Computed values

compound & symmetry & system & theory & computed smallest direct gap [eV] \\
\hline
MgCdSSe & P3m1 & - & DFT (PBE) & 1.366 \\
Ge7Si & P3m1, no. 156 & -0.5% biaxial strain in the (0001) plane & PBE0 & 1.204 \\